Computed values

Compound  Symmetry  Case  Functional  Remark  Result
amorphous InGaZnO4 with 6.9 OH per nm²  -  N atom (bonded to 2 C and Si; accepting an H bond from O) of intact adsorbed SiMe2(NMe2)2, coverage 0.86 per nm²  r2SCAN ΔSCF on r2SCAN+rVV10 geometries  not checked against measurements; one small patch, and a learned potential made the glass; the surface is metastable, as it has a lower form; a bond of the surface opens  N 1s CLS (ref.: N bonded to 2 C and 1 Si in BDMADMS gas) 0.10 eV; initial-state contribution to the N 1s core-level shift relative to N bonded to 2 C and Si in gas-phase SiMe2(NMe2)2 1.04 eV; final-state (FS) component of the N 1s core-electron binding energy shift from N coordinated by 2 C and one Si in gas-phase bis(dimethylamino)dimethylsilane (BDMADMS) -0.94 eV
F-substituted beta-Ga2O3 (C2/m, O-site fraction 1.11%, dopant concentration 6.3×10²⁰ cm⁻³)  -  charge-neutral periodic doping, site bonded to 3 gallium atoms (1 tetrahedral), cell fixed to the undoped r2SCAN lattice, dopant site symmetry m, no spin-orbit interaction  LAK on r2SCAN geometries  the same calculation in HSE06 missed its lab check; another form is close in energy, and other methods may prefer it  increase in the optical gap ΔE_g,opt (undoped host, rigid bands, equal electron density) 0.828 eV; Drude effective mass of the dopant-free host with as many conduction electrons, modelled with rigid bands 0.393 m_0; unscreened plasma energy of the undoped host in the rigid-band approximation at the same electron concentration 1.49 eV
reaction of [Cd(H2O)7]²⁺ with C3H3N2⁻ in water to give [Cd(C3H3N2)(H2O)5]⁺ and 2 H2O  -  ligand, in any protonation state: pyrazole  r2SCAN-D4/SMD//B3LYP-D4 with no outer waters  the same calculation in ωB97M-V/SMD missed its lab check; the method's mean absolute error on like measurements is 8.8 log units  common logarithm of the equilibrium binding constant at 25 °C 13.0
hydrogenated amorphous silicon nitride (SiN:H) with 20% H (modelled as Si44N62H26)  -  reaction Si-N + HF → Si-F + H-N of one molecule with one Si-N bond, at one 1.8 Å bond picked as typical, with the attacked Si bonded to 4 N, and the leaving N to 3 Si at angles of 113° and 140° to the bond  transition-state theory on r2SCAN+rVV10  not checked against measurements; the glass is a bond-switching model; the attacked bond doesn't fully break; a higher saddle may lie on the way; no tunnelling or back reaction  log10 of the attempt frequency in s⁻¹ at 900 °C, including the zero-point energy factor 12.4
copper  No. 225  surface step with line direction [1-12] on the (110) plane, non-reconstructed (5 3 -1) vicinal slab, 1 ML step height, 4.1 Å terrace width  RPBE on rescaled PBEsol geometries  the same calculation in r2SCAN+rVV10 missed its lab check  ledge formation energy per edge repeat unit 125 meV; step energy per unit length 27.8 meV/Å
CH3CH adsorbate on Co(0001)  -  -  RPBE//rev-vdW-DF2  the same calculation in rev-vdW-DF2 missed its lab check  formation energy referenced to gas-phase CH4 and H2 2.22 eV
one V atom on a free-standing graphene membrane with a N-substituted one-ring nanopore (6 C atoms missing, 6 rim atoms replaced by N)  -  -  r2SCAN+rVV10  this method missed its lab check  −ΔE_ads at the most stable site, relative to the free atom 5.96 eV; formation energy at the most stable site, referenced to bulk V -1.04 eV; energy change from an adatom on the pristine sheet to the most stable site -4.87 eV
monoclinic hafnia  No. 14  N_O-F_i complex, charge -1, spin 1/2, on the O site with 3 Hf at a mean 2.08 Å, about C1 symmetry, nucleus: O with 4 Hf at 2.12 to 2.29 Å, 2.65 Å from the atom with the most spin  HSE06 hybrid DFT  this charge is never the stable one  smallest-magnitude principal value of the ¹⁷O hyperfine tensor -9.20 MHz; oxygen-17 hyperfine interaction tensor eigenvalue with the middle absolute value -9.33 MHz; ¹⁷O HFC principal value A_ii (greatest in magnitude) -20.5 MHz; core spin-polarisation contribution to A_iso(¹⁷O) 2.69 MHz